Computed values

When a Ga atom (bonded to 4 O; 2.92 Å from the defect) at interstitial H (charge +1; as a hydroxyl; nearest metals In at 2.8 Å, In at 2.8 Å, Ga at 2.8 Å, In at 2.9 Å and Ga at 2.9 Å) in low-density amorphous InGaZnO₄ (4.75 g/cm³) is calculated with HSE06 on r2SCAN geometries (remark: such values missed their lab check; a learned potential made the glass), the quadrupole coupling C_Q of ⁷¹Ga is 14.9 MHz.

When a Ga atom (bonded to 4 O; to 5 O without the defect; 3.52 Å from the defect) at an O vacancy (charge 0; the missing O was bonded to 2 Ga; nearest metals Ga at 1.3 Å, Ga at 1.6 Å, Ga at 3.0 Å, Ga at 3.5 Å and Ga at 3.7 Å) in amorphous Ga₂O₃ is calculated with HSE06 on r2SCAN geometries (remark: such values missed their lab check; a learned potential made the glass; includes a lasting rearrangement of the glass), the quadrupole coupling C_Q of ⁷¹Ga is 16.7 MHz.

When a Ga atom (bonded to 5 O; 2.87 Å from the defect) at an O vacancy holding two H (charge +2; as one H on metal and a hydroxyl; the missing O was bonded to 1 In and 2 Ga; nearest metals Ga at 2.0 Å, In at 2.0 Å, Ga at 2.5 Å, Zn at 3.5 Å and Ga at 3.5 Å) in amorphous In-Ga-Zn oxide (In:Ga:Zn = 2:3:1) is calculated with LAK on r2SCAN geometries (remark: such values missed their lab check; a learned potential made the glass), the quadrupole coupling C_Q of ⁷¹Ga is -24.4 MHz.

When a Ga atom (with a share of the trapped electrons; neighbours O at 1.85, 1.89 and 1.95 Å; nearest metal Ga at 2.54 Å; 2.38 Å from the defect) at interstitial H (charge -1; as a hydroxyl; nearest metals Ga at 2.4 Å, In at 2.7 Å, In at 2.8 Å, Ga at 3.1 Å and Zn at 3.4 Å) in amorphous phase of In-Ga-Zn-O with 1:3:2 cation stoichiometry is calculated with LAK on r2SCAN geometries (remark: such values missed their lab check; a learned potential made the glass; metals trap two of the electrons, and in HSE06 such forms are almost never as stable as charge +1), the quadrupole coupling C_Q of ⁷¹Ga is -21.2 MHz and the field-gradient asymmetry η is 0.51.

When a Ga atom (bonded to 5 O; 2.42 Å from the defect) at interstitial H (charge -1; as a hydroxyl; nearest metals Ga at 2.4 Å, In at 2.6 Å, In at 2.6 Å, Ga at 2.8 Å and In at 2.9 Å) in In-Ga-O in the amorphous phase (In:Ga at. ratio 2:1) is calculated with DFT-r2SCAN (remark: such values missed their lab check; a learned potential made the glass; metals trap two of the electrons, and in HSE06 such forms are almost never as stable as charge +1), the quadrupole coupling C_Q of ⁷¹Ga is -5.7 MHz and the field-gradient asymmetry η is 0.80.

When a Ga atom (bonded to 4 O at 1.79 to 1.91 Å) in In-Ga-O in the amorphous phase (In:Ga at. ratio 1:5) (undefected host, quenched structure no. 1) is calculated with HSE06 on r2SCAN geometries (remark: such values missed their lab check; a learned potential made the glass), the quadrupole coupling C_Q of ⁷¹Ga is 23.9 MHz.

We ran LAK on r2SCAN geometries on a Ga atom (bonded to 4 O; to 5 O without the defect; 2.60 Å from the defect) at an O vacancy (charge 0; the missing O was bonded to 1 Ga and 3 Zn; nearest metals Zn at 1.5 Å, Zn at 1.6 Å, Zn at 1.9 Å, Ga at 2.6 Å and Zn at 3.1 Å) in amorphous phase of In-Ga-Zn-O with 1:3:6 cation stoichiometry (remark: such values missed their lab check; a learned potential made the glass; includes a lasting rearrangement of the glass) and found that its quadrupole coupling C_Q of ⁷¹Ga is 26.2 MHz.

We ran HSE06 on r2SCAN geometries on a Ga atom (bonded to 4 O at 1.82 to 2.01 Å) in amorphous phase of In-Ga-Zn-O with 3:2:1 cation stoichiometry (undefected host, quenched structure no. 1) (remark: such values missed their lab check; a learned potential made the glass; the sign means little, as η is near 1) and found that its quadrupole coupling C_Q of ⁷¹Ga is 24.0 MHz.

When a Ga atom (bonded to 5 O; 2.98 Å from the defect) at an O vacancy holding two H (charge 0; as two H on metals; the missing O was bonded to 3 In; nearest metals In at 2.0 Å, In at 2.2 Å, In at 2.3 Å, Ga at 3.0 Å and Zn at 3.1 Å) in amorphous In-Ga-Zn oxide (In:Ga:Zn = 4:2:3) is calculated with HSE06 on r2SCAN geometries (remark: such values missed their lab check; a learned potential made the glass), the quadrupole coupling C_Q of ⁷¹Ga is 14.5 MHz.

When a Ga atom (bonded to 4 O; to 5 O without the defect; 2.39 Å from the defect) at an O vacancy holding one H (charge +1; as H on metal; the missing O was bonded to 3 Ga; nearest metals Ga at 1.8 Å, Ga at 2.2 Å, Ga at 2.4 Å, Ga at 3.3 Å and Ga at 3.5 Å) in Ga-Zn-O in the amorphous phase (Ga:Zn at. ratio 5:1) is calculated with LAK on r2SCAN geometries (remark: such values missed their lab check; a learned potential made the glass), the quadrupole coupling C_Q of ⁷¹Ga is 38.3 MHz.

We ran DFT-r2SCAN on a Ga atom (bonded to 4 O; 3.89 Å from the defect) at interstitial H (charge +1; as a hydroxyl; nearest metals Ga at 2.4 Å, Ga at 2.5 Å, Ga at 2.6 Å, Ga at 2.6 Å and In at 2.7 Å) in amorphous phase of In-Ga-Zn-O with 1:4:1 cation stoichiometry (remark: such values missed their lab check; a learned potential made the glass) and found that its quadrupole coupling C_Q of ⁷¹Ga is 24.2 MHz and its field-gradient asymmetry η is 0.30.

We ran HSE06 on r2SCAN geometries on a Ga atom (bonded to 5 O; 3.42 Å from the defect) at an O vacancy holding two H (charge +2; as one H on metal and a hydroxyl; the missing O was bonded to 1 In and 2 Ga; nearest metals In at 2.0 Å, Ga at 2.2 Å, Ga at 2.2 Å, Ga at 3.2 Å and In at 3.3 Å) in In-Ga-O in the amorphous phase (In:Ga at. ratio 1:1) (remark: such values missed their lab check; a learned potential made the glass; the structure isn't a minimum in HSE06) and found that its quadrupole coupling C_Q of ⁷¹Ga is -15.6 MHz.

We ran LAK on r2SCAN geometries on a Ga atom (bonded to 4 O; 3.08 Å from the defect) at interstitial H (charge -1; as H on metal; nearest metals Zn at 1.6 Å, Zn at 1.8 Å, Ga at 2.8 Å, Ga at 2.9 Å and Ga at 3.1 Å) in Ga-Zn-O in the amorphous phase (Ga:Zn at. ratio 1:2) (remark: such values missed their lab check; a learned potential made the glass; usually not the lowest form at this charge) and found that its quadrupole coupling C_Q of ⁷¹Ga is -13.8 MHz.

We ran r2SCAN with semicore states on a Ga atom (bonded to 5 O at 1.89 to 2.08 Å) in amorphous phase of In-Ga-Zn-O with 1:1:2 cation stoichiometry (undefected host, quenched structure no. 2) (remark: such values missed their lab check; a learned potential made the glass) and found that its quadrupole coupling C_Q of ⁷¹Ga is -12.3 MHz.

We ran LAK on r2SCAN geometries on a Ga atom (bonded to 4 O at 1.85 to 2.00 Å) in amorphous phase of In-Ga-Zn-O with 2:1:1 cation stoichiometry (undefected host, quenched structure no. 6) (remark: such values missed their lab check; a learned potential made the glass) and found that its quadrupole coupling C_Q of ⁷¹Ga is 21.9 MHz.